First-principles data

At the r2SCAN+SOC level, wurtzite beryllium selenide shows a valence split off energy of 0.44 eV, a valence spin splitting of 0.00 meV and a conduction spin splitting of 0.00 meV.
According to r2SCAN+rVV10, PmBr2Cl (Cmcm) (remark: 4f levels left out) has a calculated least direct gap of 3.60 eV.
At the DFT-r2SCAN level, Al$_4$FeMg (#51) shows an elastic constant (C11) of 198 GPa, an elastic constant (C12) of 67.9 GPa, an elastic constant (C13) of 37.8 GPa, an elastic constant (C22) of 76.8 GPa, an elastic constant (C23) of 74.5 GPa and an elastic constant (C33) of 165 GPa.
According to DFT-r2SCAN, GeNb$_2$O$_6$ (#160) has an electron density of states mass of 12 m_e, an effective density of conduction states at 300 K of 1e+21 per cm³, a distance to the next conduction band of 0.42 eV, a hole mass of 7.3 m_e, a hole density of states mass of 16 m_e and an effective density of valence states at 300 K of 1.6e+21 per cm³.
At the r2SCAN shifted to the HSE06 gap level, AgAs$_3$S$_5$ (#12) shows a refractive index at 589 nm (at 32° from c) of 3.68, a refractive index at 589 nm (at 40° from a) of 4.52 and a refractive index at 589 nm (along b) of 5.27.
According to DFT-r2SCAN, Ti$_2$BaTeO$_8$ (#12) has an electron mass (along b) of 1.4 m_e and an electron mass (at 5° from the normal to the bc plane) of 20 m_e.
At the r2SCAN+rVV10 level, C$_4$H$_7$NO$_5$ (#19) shows a mean electron effective mass of 7.00 electron masses.
According to DFT-r2SCAN, Sn$_2$Pd$_6$Ge (#189) has a formation energy of -0.55 eV per atom.